compound & symmetry & case & functional & remark & energy of substitution [eV] \\
\hline
In₆GaSb₇ & C2/m, #12 & Hg-for-In substitution (site 1 of 3), 1 in 18 & HSE06 & doubtful: it includes the strain energy of another functional's geometry & 0.33 \\
Sc₃RuGa₃Ge₂ & P31m, #157 & Ti-for-Sc substitution, 1 in 9 & PBEsol & - & 0.85 \\
Ta₂RuCo₅ & Cmmm, #65 & Zr-for-Ta substitution, 1 in 8 & r2SCAN & - & 0.39 \\
ZnO & P3m1, #156 & Cd-for-Zn substitution (site 6 of 6), 1 in 18 & vdW-DF-cx & doubtful: it includes the strain energy of another functional's geometry & 1.13 \\
ordered Ga₀.₂₅Al₀.₇₅P₀.₂₅As₀.₇₅ & P3m1, #156 & Sb-for-P substitution, 1 in 4 & MACE-MPA-0 (machine-learned potential) & - & 1.00 \\
BaIrP & P2₁3, #198 & Sb-for-P substitution, 1 in 16 & LDA & doubtful: it includes the strain energy of another functional's geometry & 1.41 \\
Ti₃ZnN & Cmcm, #63 & P-for-N substitution, 1 in 6 & r2SCAN & - & 2.69 \\
CNAS (Ca₃Al₃Si₂NbO₁₄) & - & Ga-for-Al substitution, 1 in 6 & PET-OMat-S (machine-learned potential) & - & 2.98 \\
Sc4BiAs2 & P21/m & Pb substituting for Bi, 1 in 4 & SevenNet-0 (machine-learned potential) & doubtful: it relaxed to a cell whose proportions differ from the given one's by over 8% & 0.41 \\
Ti₂GeO₆ & P4₂/mnm, #136 & Bi-for-Ti substitution, 1 in 8 & r2SCAN+D3(BJ) & doubtful: it includes the strain energy of another functional's geometry & 7.98 \\
Au₂ZnGa₂ & P6₃/mmc, #194 & Cd-for-Au substitution, 1 in 12 & PBEsol & - & 0.85 \\
PdGeS₂Se & C2/m, #12 & O-for-S substitution (2-fold site), 1 in 12 & r2SCAN & doubtful: it includes the strain energy of another functional's geometry & -1.37 \\
YGeS & I4/mmm, #139 & Bi-for-Ge substitution, 1 in 10 & PET-MAD-S 1.6 (machine-learned potential) & - & 0.11 \\
ordered Ga₀.₇₅Al₀.₂₅As₀.₅Sb₀.₅ & Pm, #6 & Zn-for-Ga substitution (site 3 of 3), 1 in 12 & r2SCAN & - & 0.51 \\
Mn₃Si & Fm-3m, #225 & Sb-for-Mn substitution (next to 8 Mn), 1 in 24 & PET-OMat-S (machine-learned potential) & - & 2.31 \\
CaRhZn & C2/m, #12 & Cd-for-Zn substitution, 1 in 12 & vdW-DF3-opt1 & doubtful: it includes the strain energy of another functional's geometry & 0.42 \\